harmonic transition-state theory on rev-vdW-DF2 gives breakdown of CCHCCO already adsorbed on ruthenium (10-11) into CCHC* and CO* (remark: this method missed its lab check on barriers) a log10 of the forward rate coefficient in s⁻¹ at 200 °C of 9.4, a log10 of the forward rate coefficient in s⁻¹ at 300 °C of 10.1, a log10 of the forward rate coefficient in s⁻¹ at 400 °C of 10.5 and a log10 of the reverse rate coefficient in s⁻¹ per surface site at 300 °C, for unit coverages of the reacting species of 2.2.

harmonic transition-state theory on optB88-vdW//rev-vdW-DF2 gives cyclo[C(CH3)CH2CH2CH2CH]* → cyclo[C(CH3)CH2CH2CHCH]* + H* on Al/Sc-terminated Al3Sc(111) (remark: the same calculation in rev-vdW-DF2 missed its lab check on barriers) a log10 of the forward rate coefficient in s⁻¹ at 200 °C of 5.8, a log10 of the forward rate coefficient in s⁻¹ at 300 °C of 6.9, a log10 of the forward rate coefficient in s⁻¹ at 400 °C of 7.7, a log10 of the reverse rate coefficient in s⁻¹ per surface site at 300 °C, for unit coverages of the reacting species of 5.7 and a reactive sticking coefficient at 300 °C (log10) of -3.7.

harmonic transition-state theory on optB88-vdW//rev-vdW-DF2 predicts that the reaction CH2CCHCH* → C2H2* + CH2C* on Ir(111) (remark: the same calculation in rev-vdW-DF2 missed its lab check on barriers) has a log10 of the forward rate coefficient in s⁻¹ at 200 °C of 2.6, a log10 of the forward rate coefficient in s⁻¹ at 300 °C of 4.5, a log10 of the forward rate coefficient in s⁻¹ at 400 °C of 5.8 and a log10 of the reverse rate coefficient in s⁻¹ per surface site at 300 °C, for unit coverages of the reacting species of 1.8.

harmonic transition-state theory on rev-vdW-DF2 predicts that dissociation of adsorbed Mo((CH3)3CN) into Mo* and (CH3)3CN* on Mo(321) (remark: this method missed its lab check on barriers) has a log10 of the forward rate coefficient in s⁻¹ at 200 °C of 6.0, a log10 of the forward rate coefficient in s⁻¹ at 300 °C of 7.1, a log10 of the forward rate coefficient in s⁻¹ at 400 °C of 8.0 and a log10 of the reverse rate coefficient in s⁻¹ per surface site at 300 °C, for unit coverages of the reacting species of 7.7.

harmonic transition-state theory on optB88-vdW//rev-vdW-DF2 gives the conversion of adsorbed CHC and adsorbed oxygen into adsorbed C2 and adsorbed OH on Ni(111) (remark: the same calculation in rev-vdW-DF2 missed its lab check on barriers) a log10 of the forward rate constant in site⁻¹ s⁻¹ at 200 °C and unit coverages of -2.6, a log10 of the forward rate constant in site⁻¹ s⁻¹ at 300 °C and unit coverages of 0.2, a log10 of the forward rate constant in site⁻¹ s⁻¹ at 400 °C and unit coverages of 2.2 and a log10 of the reverse rate coefficient in s⁻¹ per surface site at 300 °C, for unit coverages of the reacting species of 6.2.

harmonic transition-state theory on r2SCAN+rVV10//rev-vdW-DF2 predicts that the reaction Rh(acac)(cod)* + O* → Rh(CH3C(O)CHC(CH2)O)(cod)* + OH* on Rh(211) (acac: acetylacetonate, cod: 1,5-cyclooctadiene) (remark: the same calculation in rev-vdW-DF2 missed its lab check on barriers; the slab's lower magnetic state isn't used) has a log10 of the forward rate constant in site⁻¹ s⁻¹ at 200 °C and unit coverages of 3.2, a log10 of the forward rate constant in site⁻¹ s⁻¹ at 300 °C and unit coverages of 4.8, a log10 of the forward rate constant in site⁻¹ s⁻¹ at 400 °C and unit coverages of 6.0 and a log10 of the reverse rate coefficient in s⁻¹ per surface site at 300 °C, for unit coverages of the reacting species of -7.6.

harmonic transition-state theory on optB88-vdW//rev-vdW-DF2 predicts that the reaction Ti(N(CH3)2)* + H* → Ti* + HN(CH3)2* on Si/Ti-terminated C54-TiSi2(131) (axes a < b < c) (remark: the same calculation in rev-vdW-DF2 missed its lab check on barriers) has a log10 of the forward rate constant in site⁻¹ s⁻¹ at 200 °C and unit coverages of -1.3, a log10 of the forward rate constant in site⁻¹ s⁻¹ at 300 °C and unit coverages of 1.2, a log10 of the forward rate constant in site⁻¹ s⁻¹ at 400 °C and unit coverages of 2.9 and a log10 of the reverse rate coefficient in s⁻¹ per surface site at 300 °C, for unit coverages of the reacting species of 6.0.

harmonic transition-state theory on optB88-vdW//rev-vdW-DF2 gives the reaction H2* → 2 H* on Si-terminated tetragonal MoSi2(112) precovered with 16.9 F per nm² (1.24 nm² cell) (remark: the same calculation in rev-vdW-DF2 missed its lab check on clean surfaces' barriers; the surface itself rearranges; the barrier may be too high, as the path starts above the reactants' lowest state; the layer rearranges into a higher form than its reference, and a lower one may exist; may include a further rebuilding of the surface; the saddle is mainly another motion than the bond's breaking) a log10 of the forward rate coefficient in s⁻¹ at 200 °C of -2.9, a log10 of the forward rate coefficient in s⁻¹ at 300 °C of -0.5, a log10 of the forward rate coefficient in s⁻¹ at 400 °C of 1.1 and a log10 of the reverse rate coefficient in s⁻¹ per surface site at 300 °C, for unit coverages of the reacting species of 3.6.